Interstitial N in wurtzite GaN [P63mc] (charge +1, spin 1, about Cs symmetry, nucleus: Ga with 4 N at 1.92 to 1.95 Å, 4.56 Å from the atom with the most spin, mean of 2 alike) was studied in HSE06 hybrid DFT (remark: the isotropic part lacks core polarization), where its gallium-69 contact hyperfine constant equals 5.43 MHz and its ⁶⁹Ga anisotropic hyperfine parameter b (A∥ = a + 2b) equals 0.87 MHz.
Os on Ga's site in InGaZnO4 [P2/m] (Ga and Zn ordered in rows, charge +2, spin 1/2, about Cs symmetry, nucleus: Ga with 4 O at 1.87 to 1.93 Å, 3.19 Å from the atom with the most spin) was studied in PBEsol on HSE06 geometries (remark: the isotropic part lacks core polarization), where its gallium-69 contact hyperfine constant equals -58.2 MHz and its ⁶⁹Ga anisotropic hyperfine parameter b (A∥ = a + 2b) equals 0.48 MHz.
Substitutional N on the O site (NO) in β-gallium sesquioxide [C2/m] (charge +2, spin 1/2, on the O site with 3 Ga at a mean 1.91 Å, about C1 symmetry, nucleus: Ga with 5 O at 1.90 to 2.00 Å, 2.98 Å from the atom with the most spin) was studied in PBEsol on HSE06 geometries (remark: the isotropic part lacks core polarization), where its gallium-69 contact hyperfine constant equals -2.75 MHz and its ⁶⁹Ga anisotropic hyperfine parameter b (A∥ = a + 2b) equals 1.85 MHz.